Relaxed structures from a DFT study of interstitial Fe in B4C (Cm)

They can include metastable forms and reference structures, such as a clean host or a free molecule. Learned potentials proposed many of the starting structures, and made any amorphous part.

A periodic cell (B96C24Fe, net moment 2 μB), relaxed in r2SCAN with forces of up to 0.12 eV/Å left:
121
Lattice="-4.8622 0 8.8409 -8.7521 -5.594 -0.0004 8.7521 -5.594 0.0004" pbc="T T T"
B 0.86 -9.729 0.507
B 0.862 -7.052 0.509
B 5.256 -6.954 0.517
B -3.468 -6.947 0.491
B -3.493 -4.233 0.516
B 0.849 -4.187 0.498
B 5.286 -4.24 0.491
B 0.85 -1.404 0.498
B -1.985 -9.285 1.334
B -1.986 -7.496 1.332
B -6.335 -6.332 1.32
B 2.419 -4.857 1.319
B -6.382 -4.621 1.347
B -1.988 -3.699 1.338
B -1.988 -1.896 1.335
B -0.576 -10.259 1.422
B 3.819 -7.496 1.43
B -4.88 -7.264 1.416
B 2.369 -6.569 1.35
B -0.576 -6.52 1.424
B -0.575 -4.703 1.425
B 3.872 -3.923 1.417
B -4.933 -3.69 1.432
Fe 2.295 -2.797 1.379
B -0.575 -0.888 1.427
B 0.92 -9.736 2.269
B -7.821 -6.96 2.278
B -3.401 -6.951 2.267
B 0.921 -7.045 2.269
B 5.331 -6.966 2.268
B -3.419 -4.221 2.267
B 0.93 -4.225 2.279
B 5.353 -4.236 2.267
B -2.557 -8.39 2.78
B 1.795 -5.644 2.798
B -6.957 -5.541 2.797
B -2.546 -2.796 2.786
B -4.361 -8.391 2.871
B -8.743 -5.563 2.905
B 0.009 -5.624 2.905
B -4.337 -2.797 2.903
C 1.065 -8.39 3.114
C -3.28 -5.589 3.1
C 5.473 -5.598 3.101
C 1.09 -2.795 3.099
B -4.637 -5.593 3.54
B 4.115 -5.591 3.536
B -0.265 -2.797 3.538
B -0.279 -8.391 3.582
C -1.62 -8.391 4.075
C -5.977 -5.582 4.06
C 2.776 -5.602 4.06
C -1.592 -2.796 4.075
B -6.803 -8.391 4.428
C -5.073 -8.389 4.375
B -11.176 -5.598 4.422
C -9.453 -5.579 4.39
B -2.424 -5.591 4.423
C -0.701 -5.606 4.39
B -6.796 -2.797 4.415
C -5.064 -2.795 4.389
B -1.56 -9.746 4.94
B -1.557 -7.035 4.939
B 2.833 -6.957 4.937
B -5.932 -6.947 4.926
B -5.918 -4.229 4.937
B -1.55 -4.158 4.943
B 2.822 -4.239 4.925
B -1.546 -1.435 4.943
B -4.422 -9.293 5.744
B -4.421 -7.491 5.741
B -2.998 -10.278 5.842
B -7.378 -7.477 5.841
B 1.384 -7.483 5.843
B -8.8 -6.486 5.756
B -2.997 -6.503 5.843
B -0.045 -6.504 5.755
B -8.798 -4.686 5.753
B -2.993 -4.684 5.849
B -0.047 -4.704 5.755
B -7.368 -3.703 5.845
B -4.411 -3.697 5.762
B 1.374 -3.708 5.844
B -4.411 -1.899 5.759
B -2.993 -0.909 5.851
B -1.483 -9.761 6.686
B -5.858 -6.968 6.672
B -1.482 -7.02 6.685
B 2.901 -6.967 6.683
B -5.851 -4.219 6.683
B -1.478 -4.165 6.691
B 2.895 -4.218 6.671
B -1.476 -1.429 6.69
B -4.987 -8.39 7.185
B -9.36 -5.588 7.199
B -0.607 -5.599 7.2
B -4.978 -2.796 7.2
B -6.778 -8.391 7.309
B -11.158 -5.586 7.31
B -2.406 -5.603 7.311
B -6.773 -2.797 7.315
C -1.352 -8.391 7.518
C -5.723 -5.602 7.5
C 3.029 -5.585 7.499
C -1.337 -2.797 7.489
B -2.701 -8.39 7.974
B -7.068 -5.578 7.961
B 1.685 -5.61 7.96
B -2.6 -2.795 8.22
C -4.045 -8.39 8.472
C -8.397 -5.578 8.479
C 0.356 -5.608 8.479
C -4.047 -2.796 8.485
B -4.875 -11.161 8.827
C -7.488 -8.39 8.805
B -4.874 -5.621 8.827
C -3.152 -5.637 8.79
C -11.906 -5.549 8.789
B -9.227 -2.798 8.833
C -7.498 -2.795 8.807
B -0.5 -2.798 8.83

A periodic cell (B96C24Fe, charge -1, net moment 1 μB), relaxed in r2SCAN with forces of up to 0.21 eV/Å left:
121
Lattice="-4.8622 0 8.8409 -8.7521 -5.594 -0.0004 8.7521 -5.594 0.0004" pbc="T T T"
B 4.293 -2.799 0.014
B 0.857 -9.736 0.512
B -3.479 -6.978 0.485
B 0.859 -7.046 0.512
B 5.25 -6.95 0.516
B -3.501 -4.238 0.515
B 0.833 -4.169 0.502
B 5.275 -4.211 0.488
B 0.836 -1.422 0.503
B -1.984 -9.282 1.337
B -1.987 -7.499 1.335
B -6.333 -6.359 1.336
B 2.419 -4.833 1.338
B -6.388 -4.638 1.349
B -1.997 -3.699 1.332
Fe 2.233 -2.8 1.348
B -1.997 -1.897 1.33
B -0.583 -10.267 1.425
B 3.811 -7.492 1.431
B -4.891 -7.278 1.434
B 2.361 -6.554 1.351
B -0.585 -6.513 1.426
B -0.587 -4.7 1.426
B 3.862 -3.916 1.444
B -4.941 -3.693 1.432
B -0.586 -0.892 1.428
B 0.919 -9.741 2.266
B -7.831 -6.98 2.28
B 0.918 -7.041 2.266
B 5.329 -6.965 2.266
B -3.412 -6.949 2.27
B -3.424 -4.221 2.264
B 0.919 -4.207 2.282
B 5.346 -4.241 2.273
B -2.555 -8.391 2.781
B -6.969 -5.551 2.798
B 1.779 -5.636 2.8
B -2.551 -2.796 2.784
B -4.364 -8.389 2.876
B -8.743 -5.571 2.905
B 0.007 -5.618 2.906
B -4.339 -2.796 2.9
C 1.065 -8.391 3.108
C -3.265 -5.584 3.102
C 5.495 -5.604 3.102
C 1.099 -2.796 3.122
B 4.107 -5.528 3.437
B -4.641 -5.634 3.477
B -0.254 -2.798 3.543
B -0.279 -8.393 3.572
C -5.969 -5.587 4.05
C 2.788 -5.595 4.043
C -1.616 -8.391 4.079
C -1.591 -2.796 4.069
B -6.795 -8.391 4.437
C -5.063 -8.387 4.385
C -9.448 -5.581 4.392
B -2.42 -5.588 4.425
C -0.698 -5.605 4.391
B -6.792 -2.796 4.409
C -5.061 -2.794 4.383
B -2.42 -0.009 4.425
B -1.556 -9.749 4.941
B -1.552 -7.033 4.941
B -5.925 -6.948 4.927
B 2.843 -6.948 4.922
B -5.911 -4.233 4.926
B -1.546 -4.156 4.942
B 2.832 -4.239 4.924
B -1.542 -1.438 4.942
B -4.413 -9.293 5.749
B -4.414 -7.491 5.747
B -2.993 -10.283 5.842
B -7.369 -7.478 5.848
B 1.389 -7.479 5.832
B -8.794 -6.488 5.757
B -2.992 -6.499 5.845
B -0.041 -6.501 5.755
B -8.795 -4.688 5.753
B -2.99 -4.681 5.848
B -0.042 -4.702 5.756
B -7.364 -3.703 5.836
B -4.409 -3.697 5.759
B 1.385 -3.709 5.849
B -4.408 -1.898 5.754
B -2.99 -0.911 5.85
B -1.481 -9.765 6.687
B -5.852 -6.967 6.676
B -1.479 -7.017 6.686
B 2.902 -6.966 6.674
B -5.851 -4.217 6.677
B -1.474 -4.16 6.689
B 2.903 -4.22 6.674
B -1.471 -1.434 6.687
B -4.977 -8.39 7.187
B -9.357 -5.592 7.199
B -0.604 -5.594 7.199
B -4.973 -2.794 7.194
B -6.764 -8.393 7.319
B -11.157 -5.592 7.313
B -2.404 -5.597 7.315
B -6.774 -2.795 7.305
C -1.356 -8.391 7.516
C -5.725 -5.597 7.502
C 3.028 -5.59 7.501
C -1.328 -2.797 7.471
B -2.702 -8.389 7.982
B -7.069 -5.588 7.973
B 1.685 -5.603 7.972
B -2.556 -2.795 8.274
C -4.044 -8.39 8.482
C -8.401 -5.589 8.484
C 0.354 -5.598 8.485
C -4.04 -2.795 8.468
B -4.871 -11.172 8.83
C -7.454 -8.393 8.817
C -11.902 -5.555 8.797
B -4.871 -5.608 8.83
C -3.148 -5.631 8.799
B -9.232 -2.797 8.833
C -7.502 -2.796 8.802

A periodic cell (B96C24Fe, charge -1, net moment 1 μB), relaxed in HSE06 with forces of up to 0.11 eV/Å left:
121
Lattice="-4.8622 0 8.8409 -8.7521 -5.594 -0.0004 8.7521 -5.594 0.0004" pbc="T T T"
B 0.867 -9.74 0.51
B -3.475 -6.959 0.497
B 0.864 -7.041 0.511
B 5.254 -6.955 0.516
B -3.503 -4.233 0.514
B 0.83 -4.166 0.5
B 5.276 -4.231 0.497
B 0.828 -1.423 0.499
B -1.986 -9.289 1.339
B -1.984 -7.498 1.336
B 2.369 -6.535 1.343
B -6.323 -6.386 1.329
B 2.435 -4.808 1.326
B -6.378 -4.66 1.341
B -2.002 -3.704 1.333
B -1.996 -1.9 1.332
B -0.574 -10.262 1.422
B 3.813 -7.487 1.426
B -4.889 -7.369 1.409
B -0.579 -6.511 1.425
B -0.587 -4.705 1.427
B 3.861 -3.82 1.411
B -4.943 -3.691 1.427
Fe 2.12 -2.799 1.359
B -0.59 -0.881 1.427
B 0.932 -9.743 2.261
B -3.412 -6.961 2.267
B 0.928 -7.037 2.26
B 5.328 -6.967 2.265
B -3.43 -4.22 2.262
B 0.91 -4.207 2.29
B 5.339 -4.227 2.267
B 0.906 -1.384 2.287
B -2.54 -8.392 2.78
B -6.963 -5.558 2.79
B 1.79 -5.631 2.791
B -2.555 -2.798 2.782
B -4.342 -8.39 2.879
B -8.741 -5.564 2.904
B 0.013 -5.619 2.906
B -4.344 -2.795 2.897
C 1.078 -8.39 3.1
C -3.279 -5.59 3.095
C 5.475 -5.596 3.096
C 1.089 -2.794 3.136
B -4.645 -5.609 3.512
B 4.106 -5.57 3.502
B -0.264 -2.799 3.55
B -0.268 -8.392 3.563
C -1.604 -8.391 4.079
C -5.978 -5.588 4.057
C 2.775 -5.597 4.056
C -1.602 -2.796 4.069
B -6.792 -8.393 4.439
C -5.062 -8.39 4.386
C -9.451 -5.586 4.393
B -2.423 -5.588 4.42
C -0.702 -5.602 4.392
B -6.799 -2.798 4.412
C -5.072 -2.797 4.385
B -2.42 -0.011 4.419
B -1.554 -9.754 4.935
B -5.922 -6.951 4.928
B -1.552 -7.029 4.937
B 2.83 -6.955 4.929
B -5.922 -4.232 4.931
B -1.551 -4.155 4.942
B 2.833 -4.238 4.93
B -1.547 -1.441 4.944
B -4.414 -9.293 5.749
B -4.413 -7.492 5.743
B -2.99 -10.284 5.838
B -7.363 -7.479 5.849
B 1.382 -7.481 5.838
B -8.8 -6.494 5.76
B -2.99 -6.497 5.843
B -0.047 -6.495 5.753
B -8.8 -4.695 5.75
B -2.99 -4.679 5.849
B -0.047 -4.697 5.755
B -7.371 -3.703 5.842
B -4.418 -3.696 5.756
B -4.417 -1.902 5.751
B 1.389 -3.705 5.854
B -2.99 -0.912 5.851
B -1.481 -9.766 6.682
B -5.847 -6.966 6.675
B -1.479 -7.014 6.683
B 2.898 -6.969 6.675
B -5.855 -4.215 6.678
B -1.476 -4.153 6.691
B 2.907 -4.218 6.677
B -1.476 -1.439 6.692
B -4.97 -8.388 7.187
B -9.36 -5.593 7.198
B -0.606 -5.59 7.197
B -4.976 -2.794 7.195
B -6.752 -8.389 7.318
B -11.159 -5.591 7.312
B -2.404 -5.593 7.316
B -6.774 -2.795 7.309
C -1.348 -8.39 7.509
C -5.721 -5.596 7.502
C 3.031 -5.589 7.5
C -1.328 -2.796 7.496
B -2.695 -8.388 7.979
B -7.066 -5.584 7.972
B 1.686 -5.606 7.97
B -2.558 -2.796 8.321
C -4.036 -8.39 8.482
C -8.402 -5.585 8.484
C 0.352 -5.604 8.484
C -4.049 -2.795 8.457
B -4.866 -11.171 8.83
B -9.187 -8.392 8.8
C -7.458 -8.393 8.806
C -11.903 -5.562 8.796
B -4.865 -5.606 8.831
C -3.149 -5.628 8.797
B -9.232 -2.796 8.832
C -7.506 -2.798 8.807

A periodic cell (B96C24Fe, charge -2), relaxed in HSE06 with forces of up to 0.16 eV/Å left:
121
Lattice="-4.8622 0 8.8409 -8.7521 -5.594 -0.0004 8.7521 -5.594 0.0004" pbc="T T T"
C -2.62 -8.392 0.003
B 4.104 -2.798 0.142
B 0.851 -9.743 0.511
B -3.491 -6.993 0.507
B 0.856 -7.036 0.511
B 5.253 -6.95 0.51
B -3.497 -4.237 0.507
B 5.263 -4.195 0.51
B 0.847 -4.099 0.505
B 0.85 -1.492 0.505
B -1.973 -9.273 1.325
B -1.975 -7.504 1.324
B -2.001 -3.694 1.315
B -2.001 -1.901 1.314
B -0.585 -10.283 1.412
B 3.811 -7.489 1.432
B 2.337 -6.56 1.355
B -0.585 -6.495 1.414
B -6.355 -6.357 1.368
B 2.396 -4.831 1.37
B -0.582 -4.681 1.419
B -6.416 -4.629 1.351
B -4.941 -3.697 1.432
B -0.581 -0.91 1.421
Fe 2.37 -2.802 1.478
B -4.875 -7.146 1.572
B 3.88 -4.049 1.587
B -3.334 -9.86 2.294
B 0.901 -9.745 2.264
B 0.901 -7.035 2.264
B 5.336 -6.958 2.263
B -3.342 -6.922 2.292
B -3.416 -4.227 2.26
B 0.92 -4.192 2.28
B 0.921 -1.4 2.28
B -2.538 -8.39 2.795
B -6.997 -5.551 2.815
B 1.754 -5.635 2.817
B -2.547 -2.796 2.774
B -4.384 -8.39 2.896
B -8.76 -5.579 2.904
B -0.008 -5.609 2.905
B -4.333 -2.797 2.889
C 1.061 -8.39 3.093
C -3.231 -5.569 3.107
C 5.523 -5.615 3.108
B 4.078 -5.353 3.137
C 1.121 -2.795 3.127
B -4.671 -5.826 3.154
B -0.239 -2.8 3.543
B -0.274 -8.393 3.585
C -5.923 -5.613 3.99
C 2.83 -5.574 3.989
C -1.606 -8.391 4.101
C -1.581 -2.797 4.063
C -5.055 -8.387 4.415
C -9.459 -5.593 4.405
B -2.436 -5.572 4.436
C -0.708 -5.592 4.404
B -6.776 -2.797 4.384
C -5.054 -2.794 4.362
B -2.436 -0.025 4.435
B -6.779 -8.392 4.452
B -1.558 -9.761 4.949
B -1.554 -7.02 4.947
B -5.914 -6.937 4.917
B 2.869 -6.926 4.874
B -5.881 -4.26 4.872
B 2.842 -4.251 4.914
B -1.545 -4.15 4.955
B -1.544 -1.444 4.954
B -8.795 -4.7 5.749
B -4.412 -3.696 5.734
B -4.413 -1.9 5.731
B -4.417 -9.294 5.763
B -7.363 -7.477 5.849
B -4.418 -7.488 5.761
B 1.398 -7.473 5.798
B -8.8 -6.499 5.768
B -0.041 -6.488 5.751
B -0.047 -4.69 5.768
B -7.353 -3.713 5.799
B -2.994 -10.29 5.851
B -2.993 -6.492 5.853
B -2.99 -4.674 5.856
B 1.391 -3.709 5.852
B -2.991 -0.917 5.857
B 2.9 -6.966 6.64
B -5.852 -4.221 6.639
B -1.477 -9.772 6.69
B -5.856 -6.961 6.68
B -1.475 -7.009 6.688
B 2.9 -4.226 6.678
B -1.483 -4.146 6.715
B -1.482 -1.446 6.712
B -4.993 -2.796 7.148
B -4.991 -8.39 7.197
B -9.352 -5.601 7.204
B -0.598 -5.585 7.205
B -6.784 -8.392 7.331
B -11.151 -5.597 7.321
B -2.397 -5.591 7.323
B -6.779 -2.798 7.268
C -1.358 -8.39 7.513
C -5.718 -5.582 7.503
C 3.034 -5.606 7.501
C -1.386 -2.794 7.529
B -2.708 -8.389 7.974
B -7.062 -5.59 7.985
B 1.691 -5.602 7.985
C -4.102 -2.794 8.417
B -2.602 -2.797 8.401
C -4.049 -8.389 8.485
C -8.399 -5.599 8.491
C 0.356 -5.588 8.493
C -11.889 -5.559 8.811
B -4.85 -5.583 8.83
C -3.135 -5.624 8.812
B -9.234 -2.798 8.832
C -7.507 -2.795 8.784
B -4.851 -0.01 8.83

A periodic cell (B96C24Fe, charge +4), relaxed in HSE06 with forces of up to 0.12 eV/Å left:
121
Lattice="-4.8622 0 8.8409 -8.7521 -5.594 -0.0004 8.7521 -5.594 0.0004" pbc="T T T"
B -0.055 -11.135 0.001
B -4.377 -2.797 0.011
B 0.787 -4.202 0.445
B 0.863 -9.732 0.527
B 0.867 -7.046 0.521
B 5.246 -6.956 0.541
B -3.457 -6.939 0.531
B 5.298 -4.252 0.531
B -3.505 -4.23 0.539
B 0.792 -1.383 0.452
Fe 2.109 -2.798 1.197
B -6.385 -6.394 1.315
B 2.373 -4.79 1.311
B -2.009 -3.692 1.348
B -2.009 -1.901 1.348
B -1.986 -9.283 1.364
B -1.986 -7.5 1.361
B 2.377 -6.532 1.361
B -6.377 -4.653 1.364
B -0.603 -4.697 1.436
B -0.602 -0.892 1.441
B -0.573 -10.269 1.457
B -4.843 -7.494 1.469
B 3.821 -7.486 1.454
B -0.571 -6.509 1.454
B -4.932 -3.698 1.454
B 3.913 -3.695 1.473
B 0.939 -9.748 2.297
B 0.942 -7.027 2.29
B 5.329 -6.969 2.295
B -3.403 -6.949 2.322
B -3.421 -4.217 2.293
B 0.883 -4.212 2.293
B 5.352 -4.239 2.32
B 0.885 -1.373 2.296
B -2.51 -8.389 2.828
B -6.94 -5.571 2.819
B 1.812 -5.612 2.816
B -2.534 -2.796 2.805
B -8.759 -5.556 2.938
B -0.007 -5.629 2.933
B -4.341 -2.797 2.935
B -4.281 -8.392 2.994
C 1.211 -2.793 3.017
C 1.08 -8.387 3.111
C -3.289 -5.581 3.123
C 5.463 -5.604 3.126
B -0.221 -2.795 3.41
B -0.251 -8.386 3.635
B -4.629 -5.562 3.618
B 4.121 -5.63 3.618
C -1.596 -8.389 4.121
C -5.985 -5.594 4.086
C 2.765 -5.593 4.085
C -1.515 -2.795 4.064
B -6.766 -8.393 4.424
C -5.05 -8.392 4.428
C -9.454 -5.595 4.428
B -2.421 -5.582 4.438
C -0.703 -5.586 4.425
B -6.803 -2.797 4.433
C -5.079 -2.795 4.416
B -2.421 -0.013 4.441
B -1.535 -4.148 4.944
B -1.533 -1.447 4.944
B -1.564 -9.757 4.974
B -1.561 -7.025 4.969
B 2.807 -6.954 4.956
B -5.926 -6.947 4.954
B -5.942 -4.234 4.954
B 2.832 -4.241 4.952
B -4.419 -9.298 5.782
B -7.377 -7.485 5.846
B -4.42 -7.487 5.778
B -8.792 -6.498 5.784
B -0.054 -6.492 5.792
B -8.806 -4.7 5.793
B -0.042 -4.69 5.782
B -4.441 -3.698 5.773
B 1.378 -3.707 5.847
B -4.443 -1.896 5.771
B -3.002 -10.288 5.871
B 1.365 -7.482 5.866
B -3.002 -6.493 5.87
B -3 -4.66 5.863
B -7.385 -3.708 5.865
B -3 -0.934 5.867
B -1.485 -9.761 6.713
B -5.862 -6.972 6.694
B -1.484 -7.018 6.709
B 2.874 -6.958 6.705
B -5.877 -4.23 6.7
B -1.492 -4.173 6.717
B 2.894 -4.218 6.693
B -1.494 -1.42 6.718
B -4.984 -8.392 7.216
B -9.373 -5.591 7.241
B -0.62 -5.594 7.238
B -5.042 -2.799 7.206
B -6.769 -8.393 7.321
B -11.164 -5.579 7.336
B -2.411 -5.609 7.33
B -6.808 -2.799 7.341
C -1.349 -8.39 7.533
C -5.747 -5.601 7.515
C 3.007 -5.587 7.519
C -1.287 -2.8 7.567
B -2.711 -2.774 7.655
B -2.701 -8.389 7.975
B -7.098 -5.58 7.98
B 1.654 -5.608 7.976
C -4.038 -8.391 8.51
C -8.425 -5.591 8.525
C 0.328 -5.597 8.523
C -3.978 -2.786 8.474
B -9.143 -8.393 8.837
C -7.465 -8.391 8.828
C -11.902 -5.555 8.808
B -4.913 -5.643 8.835
C -3.152 -5.627 8.801
C -7.516 -2.795 8.832

A periodic cell (B96C24Fe, charge +4, net moment 4 μB), relaxed in HSE06:
121
Lattice="-4.8622 0 8.8409 -8.7521 -5.594 -0.0004 8.7521 -5.594 0.0004" pbc="T T T"
B -4.369 -2.795 0.01
B 0.871 -9.727 0.527
B 0.871 -7.055 0.523
B 5.251 -6.954 0.538
B -3.447 -6.94 0.515
B -3.5 -4.229 0.537
B 0.819 -4.231 0.482
B 5.308 -4.245 0.517
B 0.825 -1.364 0.484
B -6.361 -6.356 1.337
B 2.391 -4.833 1.332
Fe 2.136 -2.796 1.342
B -0.57 -10.259 1.441
B -1.974 -9.283 1.354
B -1.974 -7.499 1.352
B 3.821 -7.491 1.447
B -4.833 -7.423 1.438
B 2.377 -6.561 1.367
B -0.57 -6.521 1.442
B -0.603 -4.713 1.432
B -6.375 -4.628 1.367
B 3.921 -3.762 1.439
B -4.931 -3.692 1.448
B -2.001 -3.695 1.353
B -2.001 -1.898 1.352
B -0.603 -0.877 1.434
B -3.384 -9.826 2.297
B 0.933 -9.738 2.288
B -3.385 -6.952 2.299
B 0.935 -7.042 2.286
B 5.326 -6.966 2.289
B -7.867 -6.939 2.303
B -3.425 -4.217 2.286
B 0.882 -4.246 2.302
B -2.523 -8.388 2.809
B 1.812 -5.639 2.816
B -6.942 -5.546 2.82
B -2.552 -2.794 2.801
B -4.302 -8.392 2.945
B -8.755 -5.551 2.928
B -0.002 -5.628 2.926
B -4.346 -2.798 2.922
C 1.068 -8.391 3.119
C -3.292 -5.586 3.113
C 5.462 -5.593 3.114
C 1.083 -2.799 3.098
B -0.291 -2.787 3.544
B -0.269 -8.385 3.614
B -4.637 -5.567 3.592
B 4.115 -5.628 3.591
C -1.612 -8.385 4.11
C -5.986 -5.592 4.085
C 2.765 -5.605 4.085
C -1.605 -2.789 4.097
B -6.791 -8.399 4.431
C -5.067 -8.397 4.399
B -11.182 -5.589 4.43
C -9.463 -5.579 4.412
B -2.429 -5.583 4.428
C -0.713 -5.592 4.409
B -6.805 -2.804 4.427
C -5.08 -2.799 4.403
B -5.932 -6.948 4.937
B 2.825 -4.248 4.943
B -1.553 -1.433 4.948
B -1.562 -9.745 4.965
B -1.565 -7.033 4.956
B 2.812 -6.956 4.951
B -5.933 -4.237 4.953
B -1.55 -4.152 4.951
B -4.435 -9.299 5.768
B -4.422 -7.516 5.757
B -8.794 -6.467 5.769
B -0.049 -6.469 5.776
B -8.816 -4.691 5.782
B -0.061 -4.695 5.77
B -4.445 -3.701 5.772
B -4.431 -1.921 5.764
B -2.994 -10.28 5.873
B -7.379 -7.497 5.853
B 1.372 -7.502 5.871
B -3.003 -6.48 5.874
B -2.992 -4.679 5.872
B -7.369 -3.702 5.871
B 1.386 -3.703 5.86
B -3.003 -0.898 5.876
B -1.486 -9.753 6.712
B -5.857 -6.968 6.694
B -1.479 -7.022 6.716
B 2.888 -6.962 6.712
B -5.867 -4.233 6.703
B -1.486 -4.169 6.706
B 2.89 -4.225 6.69
B -1.48 -1.413 6.712
B -4.984 -8.398 7.214
B -9.366 -5.582 7.239
B -0.614 -5.587 7.238
B -5.013 -2.805 7.219
B -6.767 -8.396 7.33
B -11.159 -5.575 7.345
B -2.405 -5.602 7.345
B -6.791 -2.805 7.353
C -1.343 -8.384 7.531
C -5.732 -5.61 7.512
C 3.022 -5.592 7.514
C -1.297 -2.788 7.528
B -2.702 -2.792 7.746
B -2.694 -8.39 7.986
B -7.08 -5.577 7.982
B 1.672 -5.613 7.982
C -4.039 -8.393 8.498
C -8.41 -5.583 8.514
C 0.341 -5.597 8.512
C -3.995 -2.796 8.479
B -4.89 -11.143 8.833
B -9.171 -8.39 8.822
C -7.467 -8.391 8.825
B -4.892 -5.641 8.832
C -3.146 -5.636 8.816
C -11.896 -5.545 8.82
C -7.508 -2.796 8.834

A periodic cell (B96C24Fe, charge -4), relaxed in HSE06 with forces of up to 0.13 eV/Å left:
121
Lattice="-4.8622 0 8.8409 -8.7521 -5.594 -0.0004 8.7521 -5.594 0.0004" pbc="T T T"
C -2.704 -8.389 0.007
B 4.366 -8.393 0.009
B 4.134 -2.801 0.171
B 0.832 -9.744 0.515
B -3.473 -6.966 0.542
B 0.84 -7.034 0.516
B 5.236 -6.954 0.522
B -3.508 -4.234 0.52
B 5.287 -4.224 0.542
B 0.804 -4.117 0.505
B 0.783 -1.449 0.49
B -1.977 -9.279 1.339
B -1.98 -7.495 1.341
B -6.443 -6.382 1.322
B 2.343 -4.818 1.342
B -6.431 -4.641 1.345
B -2.013 -3.694 1.319
B -2.018 -1.897 1.314
B -0.604 -10.269 1.414
B 3.796 -7.49 1.442
B 2.325 -6.554 1.355
B -0.599 -6.502 1.418
B -0.601 -4.688 1.422
B -4.955 -3.704 1.442
B -0.613 -0.891 1.423
B -4.872 -6.989 1.636
B 3.898 -4.188 1.64
Fe 2.567 -2.811 1.551
B 0.923 -1.395 2.245
B -3.307 -9.877 2.324
B 0.892 -9.752 2.269
B 0.894 -7.03 2.27
B 5.333 -6.95 2.277
B -3.312 -6.907 2.324
B -3.414 -4.241 2.276
B 0.929 -4.192 2.259
B -2.515 -8.391 2.788
B -7.007 -5.555 2.81
B 1.748 -5.635 2.82
B -2.55 -2.796 2.776
B -4.37 -8.385 2.911
B -8.773 -5.575 2.907
B -0.014 -5.609 2.912
B -4.339 -2.799 2.893
B -4.678 -5.885 3.037
B 4.077 -5.312 3.044
C 1.061 -8.391 3.094
C -3.208 -5.559 3.123
C 5.545 -5.629 3.125
C 1.118 -2.788 3.098
B -0.23 -2.808 3.54
B -0.274 -8.398 3.584
C -5.91 -5.625 3.973
C 2.846 -5.567 3.979
C -1.598 -8.392 4.116
C -1.574 -2.797 4.069
B -6.788 -8.385 4.438
C -5.054 -8.386 4.427
C -9.467 -5.591 4.418
C -0.709 -5.594 4.42
B -6.775 -2.8 4.388
C -5.055 -2.796 4.367
B -2.445 -5.566 4.451
B -2.446 -0.033 4.451
B -5.923 -6.931 4.911
B 2.873 -6.917 4.867
B -5.876 -4.275 4.866
B 2.83 -4.251 4.913
B -1.568 -9.762 4.963
B -1.559 -7.018 4.959
B -1.548 -4.149 4.97
B -1.545 -1.446 4.968
B -4.416 -3.698 5.741
B -4.416 -1.901 5.737
B -4.442 -9.296 5.772
B -7.378 -7.478 5.847
B -4.436 -7.49 5.775
B 1.401 -7.474 5.803
B -8.81 -6.497 5.782
B -0.045 -6.487 5.769
B -8.804 -4.698 5.764
B -0.057 -4.691 5.78
B -7.353 -3.714 5.804
B 1.375 -3.706 5.838
B -3.01 -10.291 5.86
B -3.003 -6.491 5.864
B -2.994 -4.671 5.866
B -2.995 -0.922 5.87
B 2.898 -6.964 6.644
B -5.853 -4.222 6.642
B -1.494 -9.773 6.703
B -5.881 -6.963 6.683
B -1.486 -7.007 6.701
B 2.864 -4.222 6.683
B -1.493 -4.139 6.735
B -1.49 -1.452 6.734
B -5.023 -8.39 7.206
B -9.366 -5.599 7.22
B -0.61 -5.583 7.221
B -4.976 -2.795 7.163
B -6.832 -8.396 7.332
B -11.171 -5.602 7.329
B -2.414 -5.586 7.33
B -6.775 -2.797 7.274
C -1.377 -8.389 7.53
C -5.745 -5.583 7.498
C 2.994 -5.6 7.494
C -1.394 -2.793 7.562
B -2.725 -8.39 8.008
B -7.069 -5.604 8.037
B 1.681 -5.575 8.057
C -4.077 -8.389 8.488
C -8.416 -5.585 8.501
C 0.332 -5.604 8.507
C -4.093 -2.789 8.451
B -2.578 -2.793 8.499
C -11.927 -5.57 8.807
B -4.888 -5.591 8.834
C -3.163 -5.613 8.811
B 3.843 -5.59 8.829
C -7.509 -2.797 8.793
